{"formula": "bare β-Si3N4(10-10)", "case": "surface N atom (bonded to H and 2 Si; 0.1 Å below the adsorbate-free surface's top heavy atom) beside reacted HBr (split into Br (on Si) and H (on N)), coverage 0.76 per nm²", "xc": "r²SCAN on r²SCAN+rVV10 geometries", "remark": "other products may be lower", "N Bader charge (ground state) [e]": -1.98, "Bader atomic charge q(N) in the core-hole final state, hole charge counted [e]": -1.57}